Calculated properties

crystal	space group	system	functional	remark	result
anatase TiO2 supercell of 16 formula units with 1 Al and 1 Ta substituting for Ti	-	Pmm2 symmetry, lowest in energy of the configurations tested, relaxed at zero stress, axes as in ideal anatase (a ≤ b)	PBEsol on r²SCAN+rVV10 geometries	this method missed its lab check	ε_∞,aa 6.49; high-frequency dielectric constant along b 6.49; ε_∞ (E ∥ c) 5.96
gas-phase dissociative ionization e⁻ + Ru(dmbd) → Ru⁺ + dmbd + 2 e⁻	-	dmbd: 2,3-dimethylbutadiene	PBE0-D3(BJ)//ωB97X-D3(BJ)	not checked against measurements; an atom's spin-orbit lowering may be too small	thermochemical threshold at 0 K 9.66 eV
Pd2Si	P-62m, No. 189	(20-21) slab, outer planes as cut: Pd/Si/Pd/Pd2Si at depths of 0.0/0.1/0.4/0.5 Å	r²SCAN+rVV10//rev-vdW-DF2	not checked against measurements	E_surf (at mid-range chemical potentials) 1.80 J m-2
monoclinic (P21/c) HfO2 with In on 6.25% of the cation sites and compensating vacancies on 1.56% of the O sites	-	stress-free, one quasi-random Hf30In2O63 cell	DFT-HSE06	not checked against measurements	minimum pseudocubic lattice parameter 5.138 angstrom; length of the middle pseudocubic axis 5.174 angstrom; largest pseudocubic lattice parameter 5.311 angstrom
CaPtGe	Pnma	r2SCAN structure, axes b < a < c	DFT-PBEsol	-	Sharvin conductance per unit area through the (001) plane 0.402 ×10¹⁵ S/m²; Sharvin conductance per unit area through the (100) plane 0.329 ×10¹⁵ S/m²; Sharvin conductance per unit area through the (010) plane 0.488 ×10¹⁵ S/m²; Sharvin conductance per unit area through the (110) plane 0.457 ×10¹⁵ S/m²; Sharvin conductance per unit area through the (101) plane 0.407 ×10¹⁵ S/m²; Sharvin conductance per unit area through the (011) plane 0.481 ×10¹⁵ S/m²
GaN	-	gallium vacancy defect complexed with fluorine incorporated on the nitrogen sublattice, charge 0, spin 1/2, about C1 symmetry, nucleus: N with 4 Ga at 1.95 to 1.96 Å, 2.98 Å from the atom with the most spin	DFT-HSE06	-	p-projected spin magnetization within the atom's PAW sphere 0.027 electrons
single Sn atom on freestanding 1H-WS2 monolayer with two adjacent S vacancies in the top S layer	-	adatom arriving from the upper side, at its relaxed position	r²SCAN+rVV10	-	net atomic charge of Sn from Bader analysis 0.45 e; Hirshfeld spin moment of Sn 0.35 μB; net spin moment 2 μB; shortest Sn-W distance 2.94 angstrom
bare (0001) face of ruthenium	-	reaction [C5H9O2]* + HfCl4 → Cl* + [C5H9O2]HfCl3* at a full inhibitor layer of pivalic acid (bound by tBuCOOH → C5H9O2* + ½ H2; 3.8 per nm²), less one molecule per cell,, 1.57 nm² of surface per supercell	optB88-vdW//r²SCAN+rVV10	not checked against measurements; other bonds change too	energy change of reaction from isolated reactants to adsorbed products -2.31 eV
gas-phase reaction CH3CH(CH3)CH2CH(CH3)CH3 → CH3CH(CH2)CH3 + CH3CHCH3	-	-	PBE0-D3(BJ)	-	reaction enthalpy at 298 K 343.3 kJ/mol; ΔrS at 298 K, 1 bar 216 J/(mol K)
β-Si3N4	P63/m	C on Si's site, charge +1, spin 1/2, about Cs symmetry	DD-PBE0 on HSE06 geometries	-	summed spin population Σρ(C) 0.00 electrons; summed spin population Σρ(N) 0.98 electrons; summed spin population Σρ(Si) 0.02 electrons
gaseous PO(OMe)2	-	name: dimethoxooxophosphorus	ωB97M-V without VV10//ωB97X-D3(BJ)	not checked against measurements	mean static electronic polarisability 9.19 Å^3
reaction SiH4* + Cl* → SiH3* + HCl* on Si-terminated tetragonal WSi2(112)	-	-	harmonic transition-state theory on optB88-vdW//rev-vdW-DF2	the same calculation in rev-vdW-DF2 missed its lab check on barriers	log10 of the forward reaction rate per site in s⁻¹ at unit coverages and 200 °C -4.6; log10 of the forward reaction rate per site in s⁻¹ at unit coverages and 300 °C -1.8; log10 of the forward reaction rate per site in s⁻¹ at unit coverages and 400 °C 0.1; log10 of the reverse rate constant in s⁻¹ at 300 °C, per site at unit coverages 4.6